With HSE06 + transition-state theory with r2SCAN prefactors, we obtain for interstitial hydrogen in amorphous InGaZnO₄ (168-atom cell, configuration 7) (remark: a learned potential made the glass; the activation energy is too high, to judge by measurements) a log10 of the defect diffusivity in cm²/s, charge +1, 100 °C of -16.1, a log10 of the defect diffusivity in cm²/s, charge +1, 200 °C of -13.2, a log10 of the defect diffusivity in cm²/s, charge +1, 300 °C of -11.3 and a log10 of the defect diffusivity in cm²/s, charge +1, 400 °C of -9.9.
Calculations on the phosphorus-vacancy pair (P_C–Va_C) in 4H-carborundum (hk configuration on C sites, total magnetic moment 0 μ_B for q = +1 and 1 μ_B for q = 0) with DD-r2SCAN (remark: one charge is never the lowest (negative U)) yield a (+1/0) defect level above the top of the valence band of 2.36 eV and a (+1/0) defect level below the bottom of the conduction band of 1.14 eV.
With GGA-PBEsol, we obtain for a supported Mg_3 cluster on bare RuO₂(110) (lowest-energy isomer identified, without surface reaction) (remark: the same calculation in r2SCAN+rVV10 missed its lab check; rests on an intact structure that is metastable against reacting with the surface; the slab's magnetism may be an artefact) an Eb/n relative to isolated adatoms (positive = attractive) of 0.04 eV, a reaction energy for cluster(N) → cluster(N−1) + isolated adatom, all adsorbed of -0.13 eV, a per-atom energy with the bulk metal as zero of -1.34 eV and an Eb/n relative to isolated gas-phase atoms (positive = bound) of 3.05 eV.
With ωB97M-V/C-PCM//B3LYP-D4, we obtain for neutral Ge–S bond hydrolysis in GeH₂(OH)–SGeH₃ (GeS₂ cluster model) in water (associative reaction in pure water with 3 more waters included explicitly) (remark: this method missed its lab check; in ωB97M-V/SMD it lies below a neighboring minimum, so is no barrier from that side) a free energy of TS1 with respect to the isolated reactants at 25 °C (Ge–O formation with 2 H transfers) of 85.7 kJ/mol.
With optB88-vdW on rev-vdW-DF2 geometries, we obtain for an ordered monolayer of the carboxylic acid C12H24O3 (R-COOH → RCOO* + H*, R = 11-hydroxyundecyl, H* on a surface anion) on unpassivated (110) face of rutile-structured TiO₂ (Γ = 2.61 molecules nm⁻², 1/cell) (remark: this kind of calculation missed its lab check; sensitive to the slab's thickness; such changes were mostly too negative) a surface-dipole contribution to the work function change on coating (vacuum-level step, no band bending) of -1.21 eV.
Calculations on the 11 non-hydroxyl O atoms (those within 4 Å of the defect) at interstitial H (charge -1; as a hydroxyl; nearest metals Zn at 2.0 Å, Zn at 2.3 Å, Zn at 2.5 Å, Zn at 2.5 Å and Zn at 2.8 Å) in a-InZnO (In:Zn = 1:5) with r2SCAN meta-GGA (remark: not checked against measurements; a learned potential made the glass; it may ionize in a larger cell; metals trap two of the electrons, and in HSE06 such forms are almost never as stable as charge +1; without the cell's charged background, about 0.2 eV higher per unit of positive charge) yield an average O 1s XPS binding-energy shift (initial-state approximation, referenced to the same atoms without the defect) of 0.01 eV.
With HISS, we obtain for a nitrogen interstitial defect in cubic indium sesquioxide (total magnetic moment 1 μB for q = +4 and 0 μB for q = +3, metastable configuration at q = +3) (remark: the same atoms are lower as another defect) a total mass-weighted distortion ΔQ (+4/+3) of 3.31 amu^½ Å and a max. atomic displacement, +4/+3 of 0.28 Å.
Calculations on an arsenic dopant on an oxygen site in monoclinic hafnium dioxide (threefold-coordinated O site, charge state +5, As relaxed off-site into an interstitial–vacancy-like configuration, free-carrier scattering neglected, defect concentration 1×10²⁰ cm⁻³, T = 300 K, RTA) with HSE06 (partly with r2SCAN force constants) + T-matrix and Boltzmann transport (remark: the same calculation in r2SCAN missed its lab check on dopants that give free carriers; the defect's scattering is probably a little low; the host's anharmonic force constants fit less well than usual) yield a frequency below which phonons contribute 50% of κL of 2.0 THz and a phonon mean free path ℓ at which the normalised accumulated κ is 50% of 28 nm.
Calculations on an ordered monolayer of the phosphonic acid C6H7O3P (R-PO(OH)2 → RPO3H* + ½ H2, R = phenyl) on Pd(111) (clean surface) with rev-vdW-DF2 (remark: this kind of calculation missed its lab check; r2SCAN+rVV10's magnetism here may be an artefact; at one density or more, without spin, though the layer may be magnetic) yield a most favourable monolayer density in terms of energy per molecule (of 3.81, 4.36 and 5.09) of 3.81 molecules/nm².
Calculations on the gold-sulfur pair (Au_Si–S_Si) in diamond cubic elemental silicon (charge 0, spin 1/2, about Cs symmetry, nucleus: Si with 4 Si at 2.32 to 2.36 Å, 3.83 Å from the atom with the most spin, mean of 2 alike) with r2SCAN on HSE06 geometries yield a Voronoi spin population of the atom of 0.019 electrons.
With transition-state theory on rev-vdW-DF2//r2SCAN+rVV10, we obtain for the reaction SiH3(g) + H* → SiH4(g) (abstraction by a radical) at a surface C atom on H-terminated diamond(111) (lateral cell area of 0.88 nm²) (remark: r2SCAN+rVV10 missed its lab check on barriers) a lg(r/s⁻¹) per free surface site, gas → TS, 1 Torr, 700 °C of 2.7, a lg(r/s⁻¹) per free surface site, gas → TS, 1 Torr, 900 °C of 3.1 and a lg(r/s⁻¹) per free surface site, gas → TS, 1 Torr, 1100 °C of 3.4.
Calculations on a Ga atom (bonded to 4 O; 3.23 Å from the defect) at interstitial H (charge -1; as H on metal; nearest metals In at 1.8 Å, Ga at 2.9 Å, Ga at 3.0 Å, Ga at 3.2 Å and Ga at 3.3 Å) in amorphous In-Ga oxide (In:Ga = 1:1) with r2SCAN meta-GGA (remark: not checked against measurements; a learned potential made the glass; usually not the lowest form at this charge; without the cell's charged background, about 0.2 eV higher per unit of positive charge; with the core hole its sign may differ) yield a Ga 1s binding energy shift without final-state effects, relative to the Ga average in the defect-free film of 0.01 eV and an initial-state ΔBE(Ga 1s) vs. the same atom without the defect of -0.23 eV.
With HSE06 hybrid DFT, we obtain for Sr on La's site in rhombohedral LaAlO3 (space group R-3c) (net spin 1 μB at charge 0 and 0 μB at charge -1) (remark: such values missed their lab check) an effective phonon frequency ħΩ for charge state 0 in the 0/-1 configuration coordinate diagram of 23 meV, a relaxation energy in charge state -1, from the equilibrium geometry of charge state 0 of 0.96 eV, a Huang–Rhys factor in charge state -1, starting from the geometry of charge state 0 of 25, an effective phonon frequency ħΩ for charge state -1 in the 0/-1 configuration coordinate diagram of 30 meV and a luminescence band width at 0 K for capture of an electron by the defect with charge 0 of 0.53 eV.
Calculations on interstitial Zn in luzonite Ga3AlAs4 (space group P-43m) (an ordered alloy) with r2SCAN with HSE06 band edges (remark: a lower state may be missing) yield a zero-phonon line for hole capture in charge state +1 of 0.92 eV, a reorganization energy for hole capture by the q = +1 defect of 0.11 eV and a PL band width W(300 K) for hole capture by the +1 state of 0.18 eV.
Calculations on a wurtzite Al₀.₆₇Sc₀.₃₃N(0001) thin-film capacitor with its top and bottom Mo(110) electrodes shorted together (8 cation planes thick, ordered alloy with zigzag chains of the rarer cation, bcc Mo strained to fit the film, abrupt single-domain model, polarized from bottom to top, with one N vacancy in the layer of cation plane 3 from the bottom, one per 83 Å², neutral cell, planes counted from the interface that the polarization points away from) with r2SCAN+rVV10 (remark: not checked against measurements) yield a layer-resolved defect-induced band shift vs. EF (cation layer 7) of -0.08 eV and a layer-resolved defect-induced band shift vs. EF (cation layer 8) of -0.02 eV.
With HSE06 hybrid DFT, we obtain for N on Te's site in ZnTe (space group F-43m) (in its lowest form at each charge) (remark: not checked against measurements) a trace of the relaxation volume tensor for q = -1, EF at the VBM of -50.0 Å3, a relaxation volume for q = -1, EF at the CBM of -67.5 Å3, a change in formation energy per unit tensile biaxial strain in the (001) plane for charge state -1 with the Fermi level at the valence band maximum of 138 meV/% and a rate of change of formation energy with axial tensile strain, stress applied along [110] only, charge -1, electron chemical potential at the valence band maximum of 68 meV/%.